DFT results

Compound & Symmetry & Method & Result \\
\hline
FeRu$_2$O$_6$ & P4$_2$/mnm, tetragonal & r2SCAN+U & ΔH$_f$ -1.36 eV per atom \\
C27H28AsI2PPd & P1 & r2SCAN+rVV10 & minimum C–H interatomic distance 1.08 angstrom; minimum C–C interatomic distance 1.35 angstrom; minimum C–P interatomic distance 1.82 angstrom; minimum C–As interatomic distance 1.92 angstrom; minimum Pd–P interatomic distance 2.29 angstrom; minimum Pd–I interatomic distance 2.66 angstrom \\